P at the Σ3 (112)[1-10] symmetric tilt grain boundary in fcc Rh, interstitial, 2.83 solute atoms per nm² | r²SCAN | shortest P-Rh distance 2.20 Å | Bader charge of the P solute 0.20 e | expansion normal to the boundary, relative to the clean one 0.30 Å